Compound; Space group; Theory; Remark; Lowest ω_opt(Γ) (< 0 if imaginary) [1/cm]
MnFe₂Ni intermetallic; P4mm, no. 99; PBEsol; doubtful; 166.7